Crystal	Space group	System	Theory	Remark	Result
CdTlGaSe2Te2	C2	-	HSE06 hybrid DFT	-	calculated E_g^dir 1.180 eV
V6RuMo	Amm2	-	HSE06 hybrid DFT	doubtful: it includes the strain energy of another functional's geometry	formation energy per atom -0.26 eV per atom
Co4Ti3Al	Im-3m	-	optB88-vdW	-	total magnetic moment per atom 0.24 μ_B/atom
TiZr2Zn3	P4/mmm	-	DFT-LDA	-	cell volume per atom 16.2 Å3/atom
MgCd2Te3	P3m1	-	DFT (PBEsol)	-	lowest ω_opt(Γ) (< 0 if imaginary) 26.58 1/cm; mean κ_lat (T = 300 K) 4.796 W/(m·K); basal-plane (⊥ c) lattice thermal conductivity at T = 300 K 5.096 W/(m·K); lattice thermal conductivity parallel to c (300 K) 4.197 W/(m·K); isotopically pure lattice thermal conductivity κ_pure at 300 K, averaged over x, y and z 4.883 W/(m·K)
BCl3	P63/m	at 2 GPa	PBEsol+D3	without LO-TO splitting	highest Γ-point phonon frequency 939 1/cm
TiSb2Rh9	P-3m1	-	r2SCAN meta-GGA	-	formation energy per atom -0.40 eV per atom
Cd2Zn3S2Se3	R3m	(11-20) biaxial strain, ε = -2%	PET-OMAD-S (machine-learned potential)	-	lowest ω_opt(Γ) (< 0 if imaginary) 27.82 1/cm
MgV2O6	C2/m	-	WC	-	calculated E_g^dir 2.692 eV
ordered Si0.5Ge0.5O2	Cc	-	r2SCAN-L	-	cell volume per atom 15.5 Å3/atom
RbCsS	F-43m	-	RPA@r2SCAN	doubtful: it includes the strain energy of another functional's geometry	formation energy per atom -1.28 eV per atom
LuMgNO	P4/mmm	on the lattice of LuFeNO	HSE06 hybrid DFT	-	calculated E_g^dir 2.252 eV
Cd4HgSeTe4	I-4	uniaxially strained by -1.2% along [110]	Stillinger-Weber (force field)	-	lowest ω_opt(Γ) (< 0 if imaginary) 66.02 1/cm
Ag2Au2Al	C2/m	-	HSE06 hybrid DFT	-	cell volume per atom 17.0 Å3/atom
Hf3GeO8	I-42m	-	r2SCAN meta-GGA	-	ρ 9.425 g/cm3; mean nearest-neighbour (NN) spacing 1.937 angstrom; length of lattice vector a 4.984 angstrom; lattice constant c 10.44 angstrom; mean interatomic distance between hafnium and its 4 nearest neighbouring atoms 2.078 angstrom
Ca3BiBrCl2	P4/mmm	-	r2SCAN meta-GGA	-	ρ 3.597 g/cm3; mean nearest-neighbour (NN) spacing 2.998 angstrom; length of lattice vector a 6.087 angstrom; lattice constant c 5.982 angstrom; ⟨d_NN⟩ (Bi site, 6-fold coordination) 3.026 angstrom